DFT results

Cu diffusion along the coincidence interface of Rh(111) with β-Si3N4(0001), matched at 25:3 surface cells, rotated by 30°, Si3N4 strained by 2% and 2% by r2SCAN (remark: this method missed its lab check; an idealized interface) => substitutional copper energy relative to the most stable copper state there 0.00 eV, relative energy of the substitutional Cu–vacancy pair on Rh sites, referenced to the most stable Cu state there 0.88 eV, interstitial or interstitialcy Cu defect energy, with the most stable Cu state there as zero 0.92 eV
diffusion of Cu along the Ru(0001)–TiN(111) coincidence boundary, TiN being Ti-terminated, matched at 16:13 surface cells, rotated by 13.9°, TiN strained by 0.3% and 0.3% by RPBE (remark: the same calculation in r2SCAN missed its lab check; an idealized interface) => substitutional copper energy relative to the most stable copper state there 0.00 eV, relative energy of the substitutional Cu–vacancy pair on Ru sites, referenced to the most stable Cu state there 1.45 eV